Computed values

Q: What does rev-vdW-DF2//r²SCAN+rVV10 give for (cyclopentadienyl)tris(dimethylamido)hafnium adsorbed on amorphous HfO2 surface with 6.7 F atoms per nm² (supercell area of 1.19 nm²) (remark: not checked against measurements; one patch of a glass that a learned potential made; the slab has a lower form)?
A: The energy change on adsorption of the intact molecule (negative if bound) is -1.76 eV.

Task: estimate the r²SCAN+rVV10 result for H2 adsorbed on a full inhibitor layer of acetic acid (bound by AcOH + OH* → C2H3O2* + H2O; 4.1 per nm²) on amorphous MoO3 with 4.1 OH per nm² (a model of molybdenum's native oxide) (1.46 nm² cell) (remark: one patch of a glass that a learned potential made; the reference surface relaxed to a lower form).
Answer: shortest distance from the molecule's H to the surface's O 2.68 Å and Bader charge of the adsorbate 0.00 e

Q: What does transition-state theory on r²SCAN+rVV10 give for the reaction Y(MeCp)3 → C18H20Y* + H* (by C-H scission, on the surface's metal atoms; Y(MeCp)3 = tris(methylcyclopentadienyl)yttrium) at a full inhibitor layer of aniline (bound by aniline → C6H6N* + ½ H2; 4.5 per nm²) on bare TiN(100) (1.78 nm² cell, gas at 10 Pa) (remark: not checked against measurements; a higher saddle may lie on the way; a product has no bond to the surface, and might desorb; from a constrained structure, not a true saddle; other bonds change too; with estimated vibrations)?
A: The decadic logarithm of the reverse reaction rate constant, k in s⁻¹, at 250 °C is -1.3.

Task: estimate the transition-state theory on rev-vdW-DF2//r²SCAN+rVV10 result for the reaction C8H18O3P* + H2 → OctPO3H2 + H* at a full inhibitor layer of octylphosphonic acid (bound by OctPO3H2 → PC8H18O3* + ½ H2; 5.4 per nm²) on bare Cu(111) (1.48 nm² cell, gas at 10 Pa) (remark: r2SCAN+rVV10 missed its lab check on layers' densities and losses; a higher saddle may lie on the way).
Answer: decadic logarithm of the reverse reaction rate constant, k in s⁻¹, at 250 °C 8.5 and log10 of the reaction probability at 250 °C -12.0

Q: What does transition-state theory on rev-vdW-DF2//r²SCAN+rVV10 give for tricarbonyl(trimethylenemethane)ruthenium adsorbed on a full inhibitor layer of p-toluidine (bound by toluidine → C7H8N* + ½ H2; 1.9 per nm²), less one molecule per cell, on bare Ru(0001) surface (surface cell area 1.57 nm², p = 10 Pa) (remark: not checked against measurements; with estimated vibrations)?
A: The log₁₀ of the equilibrium fractional surface coverage of the undissociated molecule at 250 °C, reactions excluded is 0.0.

Task: estimate the rev-vdW-DF2//r²SCAN+rVV10 result for tricarbonyl(trimethylenemethane)ruthenium adsorbed on a full inhibitor layer of benzoic acid (bound by PhCOOH + OH* → C7H5O2* + H2O; 3.4 per nm²), less one molecule per cell, on a-SiO2 (4.1 OH/nm²) (supercell area of 1.45 nm²) (remark: not checked against measurements; one patch of a glass that a learned potential made; the slab has a lower form).
Answer: energy change on adsorption of the intact molecule (negative if bound) -0.76 eV

Task: estimate the transition-state theory on optB88-vdW//r²SCAN+rVV10 result for the reaction MoOF4 → MoF4* + O* at a full inhibitor layer of butanethiol (bound by BuSH → C4H9S* + ½ H2; 6.1 per nm²), less one molecule per cell, on bare W(110) surface (surface cell area 1.48 nm², p = 10 Pa) (remark: not checked against measurements; from a constrained structure, not a true saddle; the rate leaves out the wait in a deeper state, so may be far too fast; the reference layer relaxed to a lower form; the top may be a constrained point on the way into the layer; with estimated vibrations).
Answer: decadic logarithm of the reverse reaction rate constant, k in s⁻¹, at 400 °C -2.0 and log10 of the reaction probability at 400 °C 0.0